{"compound": "ruthenium telluride (Ru₂Te₃)", "space_group": "R3̄, rhombohedral", "method": "DFT-PBEsol", "remark": "without LO-TO splitting", "highest phonon wavenumber at q = 0 (without LO–TO splitting) [cm^-1]": 217}
{"compound": "Pt2Ni2GeSi", "space_group": "P4mm", "method": "DFT (r2SCAN)", "incompressibility [GPa]": 214}
{"compound": "MgCd4STe4", "space_group": "I-4m2", "system": "on the lattice of MgHg4STe4", "method": "DFT-PBEsol", "incompressibility [GPa]": 41}
{"compound": "Hg₆S₃SeTe₂", "space_group": "Cm, monoclinic", "method": "DFT-PBEsol", "average nearest-neighbor distance at the 4-coordinate Hg site [Å]": 2.667}